Simulation summary

* hexagonal HfB$_2$ [P6/mmm]: r2SCAN+rVV10 on rescaled r2SCAN geometries formation energy -1.11 eV/atom [lab value: formation enthalpy = -336.6 kJ/mol (hexagonal, 298 K)]